Computed values

crystal & space group & system & functional & mixing energy [meV/atom] & interaction parameter [eV per shared site] & net spin moment [μB/atom] & density [g/cm³] & volume above Vegard's law [%] \\
\hline
Ga0.867Mn0.133Sb & F-43m & random alloy & r2SCAN+rVV10 & 8.1 & 0.140 & 0.27 & 5.51 & 0.1 \\